First-principles data

## SnCaS2 (P2_1/c)
DFT (r2SCAN) results
calculated E_gap: 1.09 eV

## TaW2Se4S2 (R3m)
r2SCAN+rVV10 results
resistivity–mean free path product along the worst axis: 887 ×10⁻¹⁶ Ω m²
transport spin polarization: 7 %

## GaSrAsO (P6_3mc)
DFT (r2SCAN) results
4p-projected electron count per As site in the occupied bands: 4.0
barycentre of the filled part of the As 4p band referenced to the valence band edge Ev: -2.04 eV
2p-projected electron count per O site in the occupied bands: 5.2
barycentre of the filled part of the O 2p band referenced to the valence band edge Ev: -3.11 eV

## AcAl2 (P6/mmm)
DFT (r2SCAN) results
CIELAB lightness L*: 76
a* value: -6
b* value: -1
chroma in the CIE L*a*b* colour space: 6